First-principles data

According to DFT (r2SCAN), an In atom (bonded to 5 O at 2.02 to 2.31 Å) in a-InGaZnO<sub>4</sub> model prepared by cooling at 270 K/ps (defect-free, quenched sample 7) (remark: such values missed their lab check, which had only other elements; a learned potential made the glass) has a quadrupole coupling constant C_Q of ¹¹⁵In of -275 MHz and an EFG asymmetry parameter η of 0.41.